Computed values

Li8Si in I4/mmm was studied in PBEsol (remark: doubtful: the k-mesh, or the interpolation on it, may be too coarse), where its DOS within ~0.2 eV of E_F equals 0.318 states/eV per atom.
Within r2SCAN, Nb6CoRh in Pm-3 is found to have a DOS within ~0.2 eV of E_F of 0.704 states/eV per atom.
PbSi3 in Pmmn was studied in rSCAN, where its DOS within ~0.2 eV of E_F equals 0.022 states/eV per atom.
Within r2SCAN, Sc2AuAl in P4/mmm (keeping the Sc2AuIn lattice) is found to have a DOS within ~0.2 eV of E_F of 0.570 states/eV per atom and a Fermi velocity averaged over the Fermi surface of 4.383 10⁵ m/s.
Y2ScInP4 in I-4m2 was studied in GAM, where its DOS within ~0.2 eV of E_F equals 0.079 states/eV per atom.
Within r2SCAN, SrAgSn in P-6m2 is found to have a DOS within ~0.2 eV of E_F of 0.257 states/eV per atom.
Within TM, SrNiCoSn2 in P4/nmm (biaxial ε_∥ = -0.5%, (001) plane) is found to have a DOS within ~0.2 eV of E_F of 0.893 states/eV per atom.
PdNi2Ag2In in P3m1 (keeping the PdNi2Cu2In lattice) was studied in PBEsol, where its DOS within ~0.2 eV of E_F equals 0.519 states/eV per atom.